## Mg4Zn3O7 in R-3m, -3% biaxial strain in the (0001) plane
DFT-LDA results
calculated band gap: 2.42 eV

## Co6BSnPb in P42/mmc
SevenNet-l3i5 (machine-learned potential) results
bulk modulus: 158 GPa

## FePtPd3Cu3 intermetallic in Pmm2
GGA-PBEsol results
calculated band gap: 0.00 eV

## Au2Cu3 intermetallic in R-3m
vdW-DF-cx results
remark: doubtful: it includes the strain energy of another functional's geometry
formation energy: 0.07 eV per atom

## Hf3B2N in P-3m1, [0001] axis strained uniaxially by +1.2%
r²SCAN results
density of states within about 0.2 eV of the Fermi level: 0.272 states/eV per atom
energy relative to the unstrained cell: 1.864 meV/atom
uniaxial stress, positive in tension: 3.551 GPa

## lead hafnium zirconium oxide Pb2Hf2ZrO8 in C2/m
HSE results
calculated smallest direct gap: 4.779 eV
median energy of the optical transitions: 8.414 eV

## 1T-vanadium ditelluride in P-3m1, (0001)-plane biaxial strain: -3%
rev-vdW-DF2 results
lattice constant a: 3.508 Å
lattice constant c: 6.890 Å
density: 6.922 g/cm³
mean distance to the nearest neighbour: 2.679 Å
shortest distance from Te to its first shell of neighbours: 2.679 Å
longest distance from Te to its first shell of neighbours: 2.679 Å
experimental value: unstrained VTe2 (CdI2 type, P-3m1): a = 3.689, c = 6.405 Å

## PuSn3 in Pm-3m
GGA-PBEsol results
remark: not the ground state
bulk modulus: 70 GPa

## copper niobium antimonide CuNb2Sb3 in P-4m2
r²SCAN results
density of states within about 0.2 eV of the Fermi level: 0.551 states/eV per atom

## Ga4N3P in R3m, under 8 GPa
r²SCAN results
change in volume: -4.757 %

## C10H8N6 in P2_1/c, applied [100]–[010] shear of +1.12%
HSE06+D3 results
calculated band gap: 4.04 eV

## CsRbCd2Bi2 in P4mm, on the lattice of CsRbMg2Bi2
HSE results
calculated band gap: 0.00 eV